Calculated properties

With r2SCAN, we obtain for a Mo substitutional on Cu in L10 AuCu [No. 123] (1 in every 16 substituted) a substitutional energy of 1.95 eV.
Calculations on a Co substitutional on Cr in CrGaAl2 [No. 139] (1 in every 8 substituted) with r2SCAN+rVV10 (remark: doubtful: it includes the strain energy of another functional's geometry) yield a substitutional energy of 0.38 eV.
Calculations on Pb substituting for Ge (site 1 of 2) in La8Ge5Te [I-4] (1 in 10) with MACE-MPA-0 (machine-learned potential) yield a substitutional energy of 0.66 eV.
Calculations on an As substitutional on N (next to 4 In and 2 Sc) in YSc2In3N6 [No. 47] (1 in every 24 substituted) with PET-OMat-S+D3(BJ) (machine-learned potential) yield a substitutional energy of 2.87 eV.
With SOGGA11, we obtain for an Al substitutional on Ni in trinickel silicide [No. 194] (1 in every 18 substituted) (remark: doubtful: it includes the strain energy of another functional's geometry) a substitutional energy of -0.63 eV.
Calculations on Na substituting for Ga (site 1 of 2) in γ-GaSe [R3m] (1 in 14) with SevenNet-l3i5+D3(BJ) (machine-learned potential) yield a substitutional energy of 0.30 eV.
With HSE06, we obtain for a Na substitutional on Zr in MgZr2 [No. 12] (1 in every 24 substituted) a substitutional energy of 1.67 eV.
With HSE06, we obtain for a Te substitutional on Ga in zinc-blende gallium antimonide [No. 216] (1 in every 16 substituted) (remark: doubtful) a substitutional energy of 3.06 eV.
Calculations on an As substitutional on Te (site 2 of 6) in Be3CdZn2Te6 [No. 156] (1 in every 24 substituted) with PBEsol yield a substitutional energy of 0.78 eV.
With r2SCAN, we obtain for a Cd substitutional on Al (site 4 of 4) in Al7N2As5 [No. 8] (1 in every 14 substituted) a substitutional energy of 1.76 eV.
Calculations on Te substituting for S (next to 2 Nb and 1 Ta) in a sheet of HfTaNb2S8 (1 in 24) with SevenNet-l3i5 (machine-learned potential) yield a substitutional energy of 0.83 eV.
Calculations on a Pt substitutional on Ni in TiCoNiCu [No. 47] (1 in every 8 substituted) with PBEsol yield a substitutional energy of -0.63 eV.
With r2SCAN, we obtain for a Co substitutional on Ni in ScNi4Ga [No. 216] (1 in every 16 substituted) a substitutional energy of 0.61 eV.
Calculations on a Ta substitutional on Ca in Ca2RhAl3 [No. 166] (1 in every 8 substituted) with PBEsol yield a substitutional energy of 1.23 eV.
With PBEsol, we obtain for a Bi substitutional on Pd in L12 FePd3 (1 in every 24 substituted) a substitutional energy of 0.49 eV.
Calculations on Al substituting for Hg (site 4 of 4) in Hg4Zn3Te7 [Cm] (1 in 12) with HSE06 (remark: doubtful) yield a substitutional energy of 0.19 eV.